r2SCAN meta-GGA predicts that Y3VCo8 in R-3m has a largest atom-resolved magnetic moment of 1.99 μB, a magnetisation μ_0M of 0.00 T and an absolute value of the spin polarization at E_F of 0.00 %.
r2SCAN+rVV10 gives ZnFeB4C16N16 in #164 a magnetic moment per atom of 0.0 μ_B/atom.
r2SCAN meta-GGA predicts that the (150) surface of ScSeF in #63 has a surface energy per unit area of 0.5 J/m^2.
r2SCAN meta-GGA gives Zr4CuO2 in #194 a bulk modulus B_0 of 160 GPa.